DFT results

compound & symmetry & theory & result \\
\hline
ZnAu3Ni & Cmcm & r²SCAN & distance between the nearest gold and zinc atoms 2.66 Å; distance between the nearest nickel and gold atoms 2.67 Å \\
AgZnRhF6 & P-31c & r²SCAN & shear elastic modulus 16.2 GPa; Young's modulus (Y) 44.3 GPa; Poisson's ratio (μ) 0.37; theoretical density 5.13 g/cm³; B 50.2 GPa; elastic anisotropy index Aᵁ 0.98 \\
FeNiLa2O6 & C2/m & HSE & computed band gap 0.00 eV \\
C16H9NO2S & P-1 & HSE & computed band gap 2.96 eV \\